Calculated properties

Crystal & System & Theory & Ti(central)–O(leaving) bond length [angstrom] & Imaginary frequency magnitude [cm⁻¹] \\
\hline
TS2 (Ti(OH)₃-OTi(OH)₃ + HF, Ti–O cleavage, TiO₂ cluster model, aq.) & 4 further explicit waters, etchant at 1 mol/L, a path on which the metal first binds the new group; at this point: Ti-O breaks & B3LYP-D4/C-PCM & 2.892 & 60 \\